Calculated properties

Crystal & Space group & Case & Functional & Remark & Result \\
\hline
α-alumina & R-3c, #167 & phosphorus-on-aluminum substitution, q = +2, defect density 1×10²⁰ cm⁻³, without phonon-carrier scattering, orientational average & HSE06 (partly with r2SCAN force constants) + T-matrix and Boltzmann transport & the same calculation in r2SCAN missed its lab check on dopants that give free carriers & LTC at 300 K with the defect modelled solely by its mass difference ΔM 37.2 W/(m·K) \\
zinc-blende indium phosphide & F-43m, #216 & antimony-on-indium substitution, electrically neutral & HSE06 (partly with r2SCAN force constants) + T-matrix and Boltzmann transport & the same calculation in r2SCAN missed its lab check; from a small supercell, whose images affect the defect strongly; the force constants are rough & κ_ph (T = 300 K, n_def = 1 × 10¹⁷ cm⁻³) 68.8 W/(m·K); lattice thermal conductivity at 300 K for a defect concentration of 1 × 10¹⁸ cm⁻³ 56.7 W/(m·K); phonon contribution to the thermal conductivity at 300 K with 1 × 10¹⁹ defects per cm³ 36.9 W/(m·K); phonon thermal conductivity at 300 K and a defect density of 1 × 10²⁰ cm⁻³ 18.3 W/(m·K); phonon thermal conductivity at 300 K and a defect density of 1 × 10²¹ cm⁻³ 6.10 W/(m·K) \\
4H-SiC & P63mc & Ga on Si's site, 4H polytype, hexagonal (h) Si site, charge -1, no free-carrier scattering, averaged over directions & r2SCAN + T-matrix and Boltzmann transport & this method missed its lab check on dopants that give free carriers; the defect's scattering is probably a little low & κ_ph (T = 300 K, n_def = 1 × 10¹⁷ cm⁻³) 427 W/(m·K); lattice thermal conductivity at 300 K for a defect concentration of 1 × 10¹⁸ cm⁻³ 417 W/(m·K); phonon contribution to the thermal conductivity at 300 K with 1 × 10¹⁹ defects per cm³ 353 W/(m·K); phonon thermal conductivity at 300 K and a defect density of 1 × 10²⁰ cm⁻³ 214 W/(m·K); phonon thermal conductivity at 300 K and a defect density of 1 × 10²¹ cm⁻³ 97.0 W/(m·K) \\
diamond (carbon) & - & yttrium at a substitutional site, q = -1, no scattering by free electrons or holes & HSE06 (partly with r2SCAN force constants) + T-matrix and Boltzmann transport & the same calculation in r2SCAN missed its lab check on dopants that give free carriers; from a small supercell, whose images affect the defect strongly & κ_ph (T = 300 K, n_def = 1 × 10¹⁷ cm⁻³) 2570 W/(m·K); lattice thermal conductivity at 300 K for a defect concentration of 1 × 10¹⁸ cm⁻³ 2360 W/(m·K); phonon contribution to the thermal conductivity at 300 K with 1 × 10¹⁹ defects per cm³ 1490 W/(m·K); phonon thermal conductivity at 300 K and a defect density of 1 × 10²⁰ cm⁻³ 419 W/(m·K) \\
B1 magnesium oxide & - & nitrogen-on-oxygen substitution, 1 × 10^20 defects per cm^3, each with charge +1 and 2 unpaired electrons, no phonon scattering by free carriers & PBEsol (partly with r2SCAN force constants) + T-matrix and Boltzmann transport & the same calculation in r2SCAN missed its lab check on dopants that give free carriers; the defect's scattering is probably a little low; leaves out scattering by the defect's spin or reorientation; sensitive to a small gap between the defect's levels & lattice thermal conductivity κ_L at 300 K including only the force-constant perturbation of the defect 36.2 W/(m·K) \\
ZnInGaO4 & R3m & Sc on In's site, ordered model, neutral, 1e20 defects/cm³, averaged over directions & HSE06 (partly with r2SCAN force constants) + T-matrix and Boltzmann transport & the same calculation in r2SCAN missed its lab check; the real, disordered material conducts heat much less well & LTC at 300 K with the defect modelled solely by its mass difference ΔM 24.1 W/(m·K); lattice thermal conductivity κ_L at 300 K including only the force-constant perturbation of the defect 25.1 W/(m·K) \\
monoclinic gallium oxide & - & zinc-on-gallium substitution, 1 × 10²⁰ defects per cm³ on tetrahedral gallium sites, each of charge -1, excluding scattering by free electrons and holes, mean over crystal directions & r2SCAN + T-matrix and Boltzmann transport & this method missed its lab check on dopants that give free carriers; the defect's scattering is probably a little low & lattice thermal conductivity κ_L at 300 K including only the force-constant perturbation of the defect 17.6 W/(m·K) \\
beta-silicon nitride & - & iron-on-silicon substitution, 1 × 10^20 defects per cm^3, each with charge -1 and 5 unpaired electrons, no phonon scattering by free carriers & PBEsol (partly with r2SCAN force constants) + T-matrix and Boltzmann transport & the same calculation in r2SCAN missed its lab check on dopants that give free carriers; the defect's scattering is probably a little low; leaves out scattering by the defect's spin or reorientation; this method makes the pure crystal's conductivity far too high & κ_L (⊥ c, 300 K) 61.6 W/(m·K); phonon thermal conductivity parallel to the c-axis at T = 300 K 111 W/(m·K) \\
ZB indium arsenide & - & phosphorus-on-arsenic substitution, uncharged defects, concentration 1×10^20 cm^-3 & HSE06 (partly with r2SCAN force constants) + T-matrix and Boltzmann transport & the same calculation in r2SCAN missed its lab check & LTC at 300 K with the defect modelled solely by its mass difference ΔM 25.5 W/(m·K); lattice thermal conductivity κ_L at 300 K including only the force-constant perturbation of the defect 26.7 W/(m·K) \\
rutile GeO2 & P42/mnm & Al on Ge's site, charge -1, no free-carrier scattering, averaged over directions & HSE06 (partly with r2SCAN force constants) + T-matrix and Boltzmann transport & the same calculation in r2SCAN missed its lab check on dopants that give free carriers; the defect's scattering is probably a little low & κ_ph (T = 300 K, n_def = 1 × 10¹⁷ cm⁻³) 52.5 W/(m·K); lattice thermal conductivity at 300 K for a defect concentration of 1 × 10¹⁸ cm⁻³ 52.4 W/(m·K); phonon contribution to the thermal conductivity at 300 K with 1 × 10¹⁹ defects per cm³ 52.0 W/(m·K); phonon thermal conductivity at 300 K and a defect density of 1 × 10²⁰ cm⁻³ 48.9 W/(m·K); phonon thermal conductivity at 300 K and a defect density of 1 × 10²¹ cm⁻³ 35.4 W/(m·K) \\
ZB gallium arsenide & - & iron-on-gallium substitution, 1×10^20 uncharged defects per cm³, each with 5 unpaired electrons & PBEsol (partly with r2SCAN force constants) + T-matrix and Boltzmann transport & the same calculation in r2SCAN missed its lab check; leaves out scattering by the defect's spin or reorientation; the change in the bonds probably reaches beyond the atoms calculated & lattice thermal conductivity κ_L at 300 K for a boundary mean free path of 20 nm 5.56 W/(m·K); lattice thermal conductivity κ_L at 300 K for a boundary mean free path of 100 nm 11.5 W/(m·K); lattice thermal conductivity κ_L at 300 K for a boundary mean free path of 1000 nm 20.8 W/(m·K) \\